| Crystal | Symmetry | Case | Theory | Computed direct band gap [eV] |
|---|---|---|---|---|
| 2H-WTe2 | P63/mmc | -0.8% uniaxial strain along [0001] | rVV10 | 0.891 |
| ordered In0.8Ga0.2P0.8Sb0.2 | Imm2 | at 6 GPa | evGW0@r2SCAN | 1.251 |